Simulation summary

## La4CSb2 [I4/mmm, no. 139]
r²SCAN+rVV10 results
calculated energy gap including spin-orbit interaction: 0.00 eV

## Y3Pt2Si4 [C2/m]
r²SCAN results
calculated energy gap including spin-orbit interaction: 0.00 eV